La3Mg2Pd3In (Amm2) was studied in r2SCAN, where its Re εr at 633 nm wavelength equals -7.0 and its absorptive part ε2 of the complex permittivity for 633 nm light equals 16. Ni3ZnGa2 (P4/mmm) was studied in r2SCAN, where its Re εr at 633 nm wavelength equals -3.3 and its absorptive part ε2 of the complex permittivity for 633 nm light equals 9.6. Within r2SCAN, hexagonal Nb3Se3S (#176) is found to have a Re εr at 633 nm wavelength of 11 and an absorptive part ε2 of the complex permittivity for 633 nm light of 14. tetragonal InZrY2 (#123) was studied in r2SCAN, where its Re εr at 633 nm wavelength equals 4.3 and its absorptive part ε2 of the complex permittivity for 633 nm light equals 16. Within r2SCAN+rVV10, tetragonal Bi4Ni (#125) is found to have a Re εr at 633 nm wavelength of -9.9 and an absorptive part ε2 of the complex permittivity for 633 nm light of 31. CaY4S4 (C2/m) was studied in r2SCAN, where its Re εr at 633 nm wavelength equals -5.5 and its absorptive part ε2 of the complex permittivity for 633 nm light equals 8.0. orthorhombic ScY (#51) was studied in r2SCAN, where its Re εr at 633 nm wavelength equals -0.07 and its absorptive part ε2 of the complex permittivity for 633 nm light equals 20. tetragonal Zn2Ni5Ge (#139) was studied in r2SCAN, where its Re εr at 633 nm wavelength equals -9.2 and its absorptive part ε2 of the complex permittivity for 633 nm light equals 16. Within r2SCAN, Ti3Rh2Pd2 (C2/m) is found to have a Re εr at 633 nm wavelength of 8.1 and an absorptive part ε2 of the complex permittivity for 633 nm light of 23. tetragonal Rh2MnO6 (#136) was studied in r2SCAN+U, where its Re εr at 633 nm wavelength equals 8.8 and its absorptive part ε2 of the complex permittivity for 633 nm light equals 9.0. Sc3Ag2In (P4/mmm) was studied in r2SCAN, where its Re εr at 633 nm wavelength equals -1.6 and its absorptive part ε2 of the complex permittivity for 633 nm light equals 13. monoclinic Ga2RuSr2 (#12) was studied in r2SCAN, where its Re εr at 633 nm wavelength equals -1.9 and its absorptive part ε2 of the complex permittivity for 633 nm light equals 15. tetragonal AlAgCa2 (#123) was studied in r2SCAN, where its Re εr at 633 nm wavelength equals -1.7 and its absorptive part ε2 of the complex permittivity for 633 nm light equals 7.8. Within r2SCAN, monoclinic Zn2Pt3Hf2 (#12) is found to have a Re εr at 633 nm wavelength of 0.74 and an absorptive part ε2 of the complex permittivity for 633 nm light of 18. cubic ZnCuPtMn (#216) was studied in r2SCAN, where its Re εr at 633 nm wavelength equals -3.2 and its absorptive part ε2 of the complex permittivity for 633 nm light equals 22. Within r2SCAN, rhombohedral ZnNi8Sc3 (#160) is found to have a Re εr at 633 nm wavelength of -11 and an absorptive part ε2 of the complex permittivity for 633 nm light of 20. MgZrAg2 (P4/mmm) was studied in r2SCAN, where its Re εr at 633 nm wavelength equals -3.9 and its absorptive part ε2 of the complex permittivity for 633 nm light equals 7.7. orthorhombic Cu2PdTi (#59) was studied in r2SCAN, where its Re εr at 633 nm wavelength equals 3.0 and its absorptive part ε2 of the complex permittivity for 633 nm light equals 23. cubic Laves phase Rh2Gd was studied in r2SCAN, where its Re εr at 633 nm wavelength equals -16 and its absorptive part ε2 of the complex permittivity for 633 nm light equals 28. Within r2SCAN, orthorhombic Sn2Rh3La (#74) is found to have a Re εr at 633 nm wavelength of -4.4 and an absorptive part ε2 of the complex permittivity for 633 nm light of 18. Within r2SCAN, rhombohedral In2Au15Sr2 (#166) is found to have a Re εr at 633 nm wavelength of -10 and an absorptive part ε2 of the complex permittivity for 633 nm light of 11. monoclinic Al6Zn2Mg (#12) was studied in r2SCAN, where its Re εr at 633 nm wavelength equals -44 and its absorptive part ε2 of the complex permittivity for 633 nm light equals 36. orthorhombic InGd (#47) was studied in r2SCAN, where its Re εr at 633 nm wavelength equals 2.9 and its absorptive part ε2 of the complex permittivity for 633 nm light equals 19. orthorhombic Bi5Y (#65) was studied in r2SCAN+rVV10, where its Re εr at 633 nm wavelength equals -19 and its absorptive part ε2 of the complex permittivity for 633 nm light equals 26.